Calculated properties

- Cd2Al7GeAs8S2 [Pm], close pair: r2SCAN+D3(BJ) (remark: doubtful: a label or description may not fit the structure that was computed) pair interaction energy E_int (negative values indicate attraction) -0.142 eV
- Mg2Ga10B3N3P12 [P1], close pair: PET-OMat-S (machine-learned potential) (remark: doubtful: the cells may differ in a second way, such as a distortion that only some of them made, so their differences needn't come from the stated change) pair interaction energy E_int (negative values indicate attraction) 1.717 eV